Computed values

zincite (zinc oxide), complex formed by a silver atom occupying a zinc lattice site and a nitrogen atom occupying an oxygen lattice site, charge +2, spin 1, about Cs symmetry, nucleus: O with 4 Zn at 1.91 to 2.06 Å, 4.68 Å from the atom with the most spin | DFT-HSE06 | a_iso(¹⁷O): 2.37 MHz | ¹⁷O dipolar hyperfine coupling T (A∥ = a_iso + 2T): 0.72 MHz | Voronoi atomic spin population ρ: -0.008 electrons | net s-electron spin within the atom's projector augmented-wave sphere: -0.001 electrons | p contribution to the site's PAW-sphere spin magnetisation: -0.007 electrons
beta-gallium oxide, tellurium atom occupying an oxygen lattice site, charge +1, spin 1/2, on the O site with 3 Ga at a mean 1.91 Å, about Cs symmetry, nucleus: O with 4 Ga at 1.87 to 2.14 Å, 3.09 Å from the atom with the most spin | PBEsol on HSE06 geometries (remark: this charge is never the stable one) | a_iso(¹⁷O): -14.0 MHz | ¹⁷O dipolar hyperfine coupling T (A∥ = a_iso + 2T): -4.06 MHz | ¹⁷O NQCC: -1.83 MHz | Voronoi atomic spin population ρ: 0.026 electrons
monoclinic hafnium oxide (space group P21/c), complex formed by a magnesium atom occupying a hafnium lattice site and a silicon atom occupying a hafnium lattice site, charge -1, spin 1/2, about C1 symmetry, nucleus: O with 1 O at 2.08 Å and 3 Hf at 2.09 to 2.15 Å, 2.08 Å from the atom with the most spin | r²SCAN on HSE06 geometries (remark: this charge is never the stable one; in a test radical the isotropic part was over 25% off the all-electron value) | a_iso(¹⁷O): -98.3 MHz | ¹⁷O dipolar hyperfine coupling T (A∥ = a_iso + 2T): -72.3 MHz
ordered Hf0.5Zr0.5O2 (space group Pc), complex formed by a gallium atom occupying a hafnium lattice site and a titanium atom occupying a hafnium lattice site, polar orthorhombic phase, Hf and Zr in alternate (001) planes, charge 0, spin 1/2, about C1 symmetry, nucleus: O with 1 Ti at 1.85 Å and 1 Zr at 2.18 Å, with the most spin | DFT-HSE06 (remark: a lower, rearranged state exists) | a_iso(¹⁷O): -50.1 MHz | ¹⁷O dipolar hyperfine coupling T (A∥ = a_iso + 2T): -81.6 MHz | ¹⁷O NQCC: -7.94 MHz | quadrupolar asymmetry parameter ηQ: 0.46 | Voronoi atomic spin population ρ: 0.518 electrons | net s-electron spin within the atom's projector augmented-wave sphere: 0.010 electrons
α-Al2O3 (space group R-3c), C on Al's site next to Ca on Al's site, charge -3, spin 1/2, about C1 symmetry, nucleus: O with 3 Al at 1.75 to 1.83 Å, 2.4 Å from the atom with the most spin | DFT-HSE06 | a_iso(¹⁷O): -53.1 MHz | ¹⁷O dipolar hyperfine coupling T (A∥ = a_iso + 2T): -10.1 MHz | ¹⁷O NQCC: 3.46 MHz | quadrupolar asymmetry parameter ηQ: 0.58 | Voronoi atomic spin population ρ: 0.062 electrons | net s-electron spin within the atom's projector augmented-wave sphere: 0.006 electrons
argutite (germanium dioxide), complex formed by an aluminum atom occupying a germanium lattice site and an aluminum atom occupying a germanium lattice site, charge 0, spin 1, about Cs symmetry, nucleus: O with 3 Ge at 1.89 to 1.90 Å, 4.84 Å from the atom with the most spin, mean of 2 alike | DD-PBE0 on HSE06 geometries | a_iso(¹⁷O): -1.45 MHz | ¹⁷O dipolar hyperfine coupling T (A∥ = a_iso + 2T): -2.51 MHz | ¹⁷O NQCC: 7.70 MHz | Voronoi atomic spin population ρ: 0.025 electrons
monoclinic ZrO2 (space group P21/c), Si on Zr's site next to Ti on Zr's site, charge -1, spin 1/2, about C1 symmetry, nucleus: O with 1 Si at 1.65 Å, 1 Ti at 2.03 Å and 1 Zr at 2.10 Å, 2.03 Å from the atom with the most spin | r²SCAN on HSE06 geometries (remark: in a test radical the isotropic part was over 25% off the all-electron value) | a_iso(¹⁷O): 2.66 MHz | ¹⁷O dipolar hyperfine coupling T (A∥ = a_iso + 2T): -0.99 MHz
bixbyite indium oxide, complex formed by a tungsten atom occupying an indium lattice site and the indium vacancy, charge +1, spin 1/2, on the In site with 6 O at a mean 2.18 Å and the In site with 6 O at a mean 2.19 Å, about C1 symmetry, nucleus: O with 3 In at 2.16 to 2.30 Å, with the most spin | r²SCAN on HSE06 geometries (remark: this charge is never the stable one; in a test radical the isotropic part was over 25% off the all-electron value) | a_iso(¹⁷O): -90.3 MHz | ¹⁷O dipolar hyperfine coupling T (A∥ = a_iso + 2T): -117 MHz
zircon-type hafnium silicate, copper atom occupying a hafnium lattice site, charge -1, spin 1, about C2v symmetry, nucleus: O with 1 Si at 1.63 Å and 2 Hf at 2.13 to 2.29 Å, 4.44 Å from the atom with the most spin, mean of 2 alike | DD-PBE0 on HSE06 geometries | a_iso(¹⁷O): -1.74 MHz | ¹⁷O dipolar hyperfine coupling T (A∥ = a_iso + 2T): -1.13 MHz | ¹⁷O NQCC: -3.10 MHz | Voronoi atomic spin population ρ: 0.012 electrons
Si2N2O (space group Cmc21), B on Si's site next to O on N's site, charge -1, spin 1/2, about C1 symmetry, nucleus: O with 2 Si at 1.60 to 1.64 Å, 2.92 Å from the atom with the most spin | PBEsol on HSE06 geometries (remark: this charge is never the stable one) | a_iso(¹⁷O): -52.4 MHz | ¹⁷O dipolar hyperfine coupling T (A∥ = a_iso + 2T): -8.02 MHz | ¹⁷O NQCC: -4.83 MHz | Voronoi atomic spin population ρ: 0.075 electrons
zircon-type ZrSiO4, complex formed by a phosphorus atom occupying a silicon lattice site and the silicon vacancy, charge 0, spin 1/2, about Cs symmetry, nucleus: O with 1 O at 1.30 Å and 2 Zr at 2.15 to 2.85 Å, with the most spin, mean of 2 alike | DD-PBE0 on HSE06 geometries | a_iso(¹⁷O): -43.1 MHz | ¹⁷O dipolar hyperfine coupling T (A∥ = a_iso + 2T): -87.1 MHz | ¹⁷O NQCC: -13.6 MHz | Voronoi atomic spin population ρ: 0.500 electrons
α-quartz silica, complex formed by a zirconium atom occupying a silicon lattice site and a zirconium atom occupying a silicon lattice site, charge -1, spin 1/2, about C1 symmetry, nucleus: O with 2 Zr at 1.93 to 1.98 Å, 1.98 Å from the atom with the most spin | PBEsol on HSE06 geometries (remark: a lower, rearranged state exists) | a_iso(¹⁷O): -0.78 MHz | ¹⁷O dipolar hyperfine coupling T (A∥ = a_iso + 2T): -8.60 MHz | Voronoi atomic spin population ρ: 0.077 electrons
rocksalt magnesium oxide, complex formed by a gallium atom occupying a magnesium lattice site and a sodium atom occupying a magnesium lattice site, charge -1, spin 1/2, about C2v symmetry, nucleus: O with 5 Mg at 2.05 to 2.12 Å and 1 Ga at 2.19 Å, 2.19 Å from the atom with the most spin, mean of 2 alike | DFT-HSE06 (remark: this charge is never the stable one) | a_iso(¹⁷O): -122 MHz | ¹⁷O dipolar hyperfine coupling T (A∥ = a_iso + 2T): -10.6 MHz | ¹⁷O NQCC: -1.06 MHz | quadrupolar asymmetry parameter ηQ: 0.02 | Voronoi atomic spin population ρ: 0.075 electrons | net s-electron spin within the atom's projector augmented-wave sphere: 0.013 electrons
cubic yttrium oxide, complex formed by a germanium atom occupying an yttrium lattice site and a native oxygen interstitial, charge +2, spin 1/2, on the Y site with 6 O at a mean 2.28 Å, about C1 symmetry, nucleus: O with 1 O at 1.44 Å, 1 Ge at 1.92 Å and 2 Y at 2.54 to 2.68 Å, part of the defect, 2.58 Å from the atom with the most spin | DD-PBE0 on HSE06 geometries | a_iso(¹⁷O): -16.0 MHz | ¹⁷O dipolar hyperfine coupling T (A∥ = a_iso + 2T): -12.0 MHz | ¹⁷O NQCC: -16.8 MHz | Voronoi atomic spin population ρ: 0.061 electrons
InGaZnO4 (IGZO) (space group P2/m), complex formed by a tungsten atom occupying an indium lattice site and the indium vacancy, Ga and Zn ordered in rows, charge -1, spin 1/2, on the In site with 6 O at a mean 2.19 Å and the In site with 6 O at a mean 2.19 Å, about C1 symmetry, nucleus: O with 1 W at 1.92 Å, 1 Ga at 1.96 Å and 1 In at 2.23 Å, 1.92 Å from the atom with the most spin | DD-PBE0 on HSE06 geometries (remark: sensitive to the k-mesh) | a_iso(¹⁷O): 2.08 MHz | ¹⁷O dipolar hyperfine coupling T (A∥ = a_iso + 2T): -6.80 MHz | ¹⁷O NQCC: 2.87 MHz | Voronoi atomic spin population ρ: 0.051 electrons
ZB gallium arsenide, complex formed by an oxygen atom occupying an arsenic lattice site and a silicon atom occupying a gallium lattice site, charge -1, spin 1/2, about Cs symmetry, nucleus: O with 1 Si at 1.60 Å and 1 Ga at 1.95 Å, part of the defect, 2.95 Å from the atom with the most spin | r²SCAN on HSE06 geometries (remark: this charge is never the stable one; rough, as it's sensitive to the k-mesh; in a test radical the isotropic part was over 25% off the all-electron value) | a_iso(¹⁷O): -7.01 MHz | ¹⁷O dipolar hyperfine coupling T (A∥ = a_iso + 2T): -2.29 MHz